First-principles data

Ag2CO3 (space group P21/m, monoclinic), +0.75% [001]/[010] shear strain / HSE (remark: without LO-TO splitting) / top zone-centre optical mode: 1560 1/cm